First-principles data

1. trigonal HfAgLiCl6 [P-31c]: HSE calculated electronic band gap 4.26 eV
2. monoclinic Sn8Ag3Ba3 [C2/m]: r²SCAN 5p orbital population per Ba atom (occupied states) 6.0, centroid of the occupied Ba 5p PDOS (EF = 0) -14.05 eV, 4d orbital population per Ag atom (occupied states) 9.8, centroid of the occupied Ag 4d PDOS (EF = 0) -4.94 eV, 5s orbital population per Sn atom (occupied states) 1.6, centroid of the occupied Sn 5s PDOS (EF = 0) -7.14 eV
3. orthorhombic Al2Au3Cu3 [Immm]: r²SCAN electronic density of states at the Fermi level N(EF) 0.29 per eV per atom
4. C19H16N2OS [P1]: HSE calculated minimum direct energy gap 2.91 eV, calculated E_gap with SO coupling 2.82 eV